When Bi₂SnO₅ (space group Cmc2₁, #36) is calculated with GW (G0W0@HSE06), the calculated band gap is 3.3 eV.